Calculated properties

ordered Al2Sn0.5Si0.5Te [I-4], (001) in-plane biaxial strain of -1%; HSE06; theoretical lowest direct bandgap 1.571 eV; energy relative to the unstrained structure 1.511 meV/atom; average in-plane stress (tensile positive) -0.867 GPa
TiTa6Nb2 [P-3m1]; PET-OMat-S (machine-learned potential) (remark: without LO-TO splitting); top zone-centre optical mode 195 1/cm